When the reaction aniline → NHPh* + H* (by N-H scission, opening one of the surface's Si-O bonds) on amorphous SiO2 with 4.1 F per nm² (1.45 nm² cell, gas at 10 Pa) is calculated with transition-state theory on ωB97M-V//r²SCAN+rVV10 (remark: r2SCAN+rVV10 missed its lab check on sticking probabilities; one patch of a glass that a learned potential made; the slab has a lower form; with estimated vibrations), the log10 of the rate constant from the adsorbed state in s⁻¹ at 250 °C is -1.6. When the reaction O-H* + Ru(chd)(CO)3 → O-Ru(CO)3(chd·H)* (Ru(chd)(CO)3 = tricarbonyl(1,3-cyclohexadiene)ruthenium) on a-HfO2 slab with 6.7 surface OH per nm² (1.19 nm² slab cell, gas phase at 10 Pa) is calculated with transition-state theory on rev-vdW-DF2//r²SCAN+rVV10 (remark: this method missed its lab check on sticking probabilities; a lower path may exist; one patch of a glass that a learned potential made; with estimated vibrations), the log10 of the rate constant from the adsorbed state in s⁻¹ at 250 °C is -8.2. When the reaction Ru(CO)3(tmm·H)* + H2 → RuH(CO)3(tmm·H)* + H* (with that H on an atom that held the fragment) on β-Si3N4(0001) with 6.0 OH and 6.0 NH per nm², carrying the product of O-H* + Ru(tmm)(CO)3 → O-Ru(CO)3(tmm·H)* (1.50 nm² slab cell, gas phase at 10 Pa) is calculated with transition-state theory on optB88-vdW//r²SCAN+rVV10 (remark: not checked against measurements; the slab has a lower form; with estimated vibrations), the log10 of the rate constant from the adsorbed state in s⁻¹ at 250 °C is 5.1. When the reaction Hf(NMe2)4 → Hf(NMe2)3* + NMe2* (Hf(NMe2)4 = tetrakis(dimethylamido)hafnium) at a full inhibitor layer of butylphosphonic acid (bound by BuPO3H2 → PC4H10O3* + ½ H2; 5.7 per nm²), less one molecule per cell, on bare ruthenium(0001) (1.57 nm² slab cell, gas phase at 10 Pa) is calculated with transition-state theory on optB88-vdW//r²SCAN+rVV10 (remark: not checked against measurements; a surface atom is drawn up, over an unknown barrier; from a constrained structure, not a true saddle; the reference layer relaxed to a lower form; with estimated vibrations), the log10 of the rate constant from the adsorbed state in s⁻¹ at 250 °C is -51.9. We ran transition-state theory on ωB97M-V//r²SCAN+rVV10 on the reaction Hacac → acac* + H* (by O-H scission; Hacac = acetylacetone (enol)) on amorphous Al2O3 with 7.2 OH per nm² (1.11 nm² cell, gas at 10 Pa) (remark: r2SCAN+rVV10 missed its lab check on sticking probabilities; a lower path may exist; one patch of a glass that a learned potential made; the slab has a lower form; with estimated vibrations) and found that its log10 of the rate constant from the adsorbed state in s⁻¹ at 250 °C is 2.6.